Calculated properties

r²SCAN run on YZn12 [I4/mmm], (101) surface, ending in Zn over YZn4 finished: E_vac − EF = 4.04 eV
r²SCAN+U run on double perovskite Ba₂MnMoO₆, (100) slab, terminated by MnMoO₄ over O, from the bulk band edges finished: valence band maximum below the vacuum level = 5.54 eV